First-principles data

Formula & Symmetry & Method & Result \\
\hline
Dion–Jacobson perovskite Nb$_{3}$O$_{10}$RbSr$_{2}$ & - & r²SCAN & mean Bader charge (Rb) 0.90 e; mean Bader charge (Sr) 1.64 e; mean Bader charge (Nb) 2.84 e; mean Bader charge (O) -1.27 e \\
BaRhIn & P213 & r²SCAN & colour CIELAB (L*) 77; colour CIELAB (a*) -1; colour CIELAB (b*) 7; colour CIELAB (C*) 7 \\